DFT results

O interstitial at the asymmetric 77° (9 -5 -4 -3)/(-3 8 -5 -7) grain boundary in hcp Ru, 116 sites prescreened with a machine-learned potential, this one at rank 85 from the most stable, 1.09 solute atoms per square nanometre by RPBE (remark: not checked against measurements; may depend on the cell's size) => energy of segregation from the most favorable bulk Ru site (negative for exothermic segregation) -0.39 eV